ZnPt2Rh (space group Cmmm), neutral vacancy on the Pt sublattice (V(Pt)), simulation box of 32 atoms
functional: HISS
density of states within about 0.4 eV of the Fermi energy: 0.523 states/eV per atom

Al5Mn2 (space group R-3m), neutral vacancy on the Al sublattice (V(Al)) (14-fold site), simulation box of 28 atoms
functional: HISS
density of states within about 0.4 eV of the Fermi energy: 0.295 states/eV per atom

Sn2Ge13Si (space group Cm)
functional: HSEsol
density of states within about 0.4 eV of the Fermi energy: 0.025 states/eV per atom

Fe2Mg (space group Fd-3m), Cu replacing Mg (Cu(Mg)), 1/8 substitution
functional: HSE06
density of states within about 0.4 eV of the Fermi energy: 0.446 states/eV per atom
spin polarization near the Fermi level: -43.55 %
total spin magnetic moment of the cell: 41.35 μB
maximum local spin moment: 2.854 μB

AgGa7 (space group Fm-3m)
functional: PBEsol
remark: doubtful
density of states within about 0.4 eV of the Fermi energy: 0.403 states/eV per atom

Y2PTe (space group R3m)
functional: HSEsol
density of states within about 0.4 eV of the Fermi energy: 0.375 states/eV per atom

WNb2TaS8 (space group Pmm2), Br replacing S (Br(S)) (next to 1 Nb and 2 Ta), 1/16 substitution
functional: r²SCAN+D3(BJ)
density of states within about 0.4 eV of the Fermi energy: 0.400 states/eV per atom

MoNb10 (space group C2/m)
functional: MS0
density of states within about 0.4 eV of the Fermi energy: 1.274 states/eV per atom